Crystal & Space group & Method & Formation energy from the elements [eV/atom] \\
\hline
TlCuTiS$_{3}$ & P2$_{1}$/m & r2SCAN+rVV10 & -1.00 \\
Nb & - & DFT-r2SCAN & 0.00 \\
NaLa$_{2}$TaO$_{6}$ & P2$_{1}$/c & DFT-HSE06 & -3.19 \\
CdAlBiTe & Pca2$_{1}$ & DFT-r2SCAN & -0.28 \\
RbScTe$_{2}$ & R$\bar{3}$m & DFT-HSE06 & -1.44 \\
Li$_{3}$Ni$_{4}$TiO$_{8}$ & C2/m & DFT-r2SCAN & -1.88 \\
Y$_{2}$AgAl$_{3}$ & Cm & DFT-PBEsol & -0.49 \\
Nb3GaC & Cmcm & DFT-r2SCAN & -0.58 \\
Ca$_{4}$TiN$_{4}$ & P$\bar{1}$ & HSE06+D3 & -1.33 \\
LiCd$_{2}$InTe$_{4}$ & I$\bar{4}$2m & HSE06+D3 & -0.59 \\
CdZnSe2 & P-4m2 & r2SCAN+rVV10 & -0.76 \\
Sc2BiSe & I41/amd & DFT-r2SCAN & -1.27 \\
Sc$_{6}$N$_{5}$ & C2/m & DFT-r2SCAN & -2.00 \\
TiAl$_{3}$C$_{3}$ & P6$_{3}$/mmc & DFT-r2SCAN & -0.38 \\
CaFe2O4-type SrY$_{2}$O$_{4}$ & - & DFT-r2SCAN & -3.63 \\
BaSn3S4 & Pm & r2SCAN+rVV10 & -1.00 \\
Li4Ta3NbO12 & R3 & DFT-r2SCAN & -2.91 \\
Sc$_{3}$Al$_{5}$O$_{12}$ & Ia$\bar{3}$d & r2SCANh & -3.52 \\
Mg$_{2}$HfN$_{2}$ & P$\bar{3}$m1 & r2SCAN+rVV10 & -1.28 \\
CuCd$_{2}$GaS$_{4}$ & I$\bar{4}$ & DFT-HSE06 & -0.74 \\
wadeite-type Rb$_{2}$HfSi$_{3}$O$_{9}$ & - & DFT-HSE06 & -2.96 \\
Ba3Sc4O9 & R-3m & DFT-r2SCAN & -3.52 \\
Sr6Nb7O21 & R-3 & DFT-r2SCAN & -3.12 \\
MgCd2S3 & Cmc21 & DFT-HSE06 & -1.04 \\
sodalite-type Cd$_{4}$Al$_{6}$O$_{12}$Te & - & DFT-r2SCAN & -2.55 \\
PrGaSi & Cmcm & DFT-r2SCAN & -0.48 \\
Sc4Zn & I4/mmm & DFT-r2SCAN & -0.12 \\
Ca2PbSnTe4 & I-4m2 & r2SCAN+rVV10 & -1.14 \\
Sc$_{2}$GeTe$_{4}$ & C2/m & DFT-HSE06 & -1.01 \\
Na$_{4}$Au$_{3}$Ga & I4/mcm & DFT-r2SCAN & -0.33 \\
GaPSe$_{2}$S$_{2}$ & P2$_{1}$/c & DFT-r2SCAN & -0.43 \\
Ca2In5Bi & P4/mmm & DFT-r2SCAN & -0.42 \\